Ge in Cmcm, orthorhombic; PBEsol; energy relative to the diamond structure 88.78 meV/atom
C in R$\bar{3}$m, rhombohedral; PBE (remark: doubtful: it includes the strain energy of another functional's geometry); energy relative to the diamond structure -121.8 meV/atom
Si in I4/mmm, tetragonal, I4/mmm symmetry prior to optimization; MACE-MPA-0 (machine-learned potential); energy relative to the diamond structure 464.8 meV/atom
fcc Sn; PBEsol (remark: doubtful); energy relative to the diamond structure -2.98 meV/atom